Calculated properties

HSE06 (partly with r²SCAN force constants) + T-matrix and Boltzmann transport predicts that K_Si in 3C-silicon carbide (charge +1, 2 unpaired electrons, no free-carrier scattering, 1e20 defects/cm³) (remark: the same calculation in r2SCAN missed its lab check on dopants that give free carriers; the defect's scattering is probably a little low; leaves out scattering by the defect's spin or reorientation; may not be converged in the phonon mesh) has a κ_lat at room temperature with the defect modeled as a pure force-constant perturbation of 214 W/m-K.